Calculated properties

formula, system, method, remark, O 1s BE shift (initial state only) vs. mean O BE of the defect-free film [eV], initial-state oxygen 1s core-electron binding energy minus that of the same atom without the defect [eV]
amorphous-phase InGaZnO4, "O atom (bonded to 2 In and 1 Ga; 3.90 Å from the defect) at interstitial H (charge +1; as a hydroxyl; nearest metals In at 2.4 Å, In at 2.6 Å, Ga at 2.9 Å, In at 3.0 Å and Ga at 3.1 Å)", r2SCAN, "not checked against measurements; a learned potential made the glass; without the cell's charged background, about 0.2 eV higher per unit of positive charge; with the core hole its sign may differ", -0.30, 0.17